Simulation summary

DFT (PBEsol) predicts that the band of the Si-H stretch of SiH bonded to three Si (one mode per cell) at the reacting site after the step PH3(g) → PH2* + H* (at two neighbouring top atoms (bare Si and bare Si)) on otherwise H-covered Si(111) (1.2 nm² cell) (remark: the product may have lower forms) has an ω_harm of 2089 cm^-1.